{"compound": "Cl adsorbed on Al-terminated RuAl(100)", "system": "most favorable site, 1.4 Cl atoms nm⁻²", "method": "rev-vdW-DF2", "largest host-lattice atomic displacement u_max [Å]": 0.22, "host strain energy E_strain [eV]": 0.13}